formula & space group & method & remark & result \\
\hline
triclinic KCdSbBrCl$_5$ & P1 & r2SCAN & - & mean distance from Br to its 2 nearest neighbours 2.794 Å \\
orthorhombic Cu$_3$Au$_3$Ga$_2$ & Fmmm & r2SCAN & doubtful: the cell and its end members may not have kept one structure & energy of mixing from Cu3Ga and Au3Ga in the Pm-3m structure -2.195 meV/atom \\